DFT results

At the rev-vdW-DF2 level, NH$_{3}$ on Ru(10$\bar{1}$5) (slab area 1.35 × 10⁻¹⁴ cm² per cell) shows an average adsorption energy per adsorbate at a coverage of 0.7 nm⁻² (negative if bound) of -1.35 eV, an average adsorption energy per adsorbate at a coverage of 3.0 nm⁻² (negative if bound) of -1.16 eV, an average adsorption energy per adsorbate at a coverage of 4.4 nm⁻² (negative if bound) of -1.02 eV and an average adsorption energy per adsorbate at a coverage of 5.9 nm⁻² (negative if bound) of -0.94 eV.
According to rev-vdW-DF2, CH$_{3}$ on Mo(111) (slab area 1.2 × 10⁻¹⁴ cm² per cell) has an average adsorption energy per adsorbate at a coverage of 0.8 nm⁻² (negative if bound) of -2.44 eV, an average adsorption energy per adsorbate at a coverage of 3.3 nm⁻² (negative if bound) of -2.48 eV, an average adsorption energy per adsorbate at a coverage of 5.8 nm⁻² (negative if bound) of -2.46 eV, an average adsorption energy per adsorbate at a coverage of 7.5 nm⁻² (negative if bound) of -2.39 eV, an average adsorption energy per adsorbate at a coverage of 9.2 nm⁻² (negative if bound) of -2.23 eV and an average adsorption energy per adsorbate at a coverage of 10.0 nm⁻² (negative if bound) of -2.11 eV.
According to RPBE//rev-vdW-DF2, NO on Rh(211) (slab area 1.07 × 10⁻¹⁴ cm² per cell) has an average adsorption energy per adsorbate at a coverage of 13.1 nm⁻² (negative if bound) of -1.47 eV, an average adsorption energy per adsorbate at a coverage of 14.1 nm⁻² (negative if bound) of -1.36 eV and an average adsorption energy per adsorbate at a coverage of 16.9 nm⁻² (negative if bound) of -0.84 eV.
According to r2SCAN+rVV10//rev-vdW-DF2, an adlayer of CO on Ir(111) (1.03 nm² cell) has an average adsorption energy per adsorbate at a coverage of 13.6 nm⁻² (negative if bound) of -1.89 eV and an average adsorption energy per adsorbate at a coverage of 15.5 nm⁻² (negative if bound) of -1.76 eV.